DFT results

Crystal	Space group	Case	Method	Remark	Phonon-limited resistivity at 300 K [μΩ cm]
AgPd<sub>2</sub>Sc	P4/mmm, #123	-	DFT (PBEsol)	-	13.2
Zr2PdN	R3m	-	DFT (r2SCAN)	-	67.8
Y<sub>2</sub>ScP	R-3m, #166	-	DFT (r2SCAN)	-	80.8
CaPtAl3	I4mm	-	DFT (r2SCAN)	-	12.3
InZn<sub>2</sub>Lu	Fm-3m, #225	-	DFT (r2SCAN)	doubtful: two programs disagree under PBEsol	18.7
MoWSi<sub>2</sub>	P-6m2, #187	-	DFT (PBEsol)	-	15.6
AuPdSb<sub>2</sub>	P-3m1, #164	-	DFT (PBEsol)	-	15.3
Ti<sub>3</sub>C<sub>2</sub>	C2/m, #12	-	DFT (PBEsol)	-	16.2
Ru2CuNi	Pmm2	on the lattice of Ru2PtNi	DFT (PBEsol)	-	15.9
Sn<sub>2</sub>Sc<sub>6</sub>N	Fm-3m, #225	-	DFT (PBEsol)	-	64.7
Zn<sub>6</sub>TiMg<sub>2</sub>	P6/mmm, #191	-	DFT (r2SCAN)	-	30.4
Ni<sub>6</sub>BSn<sub>2</sub>	Fm-3m, #225	-	DFT (PBEsol)	-	15.8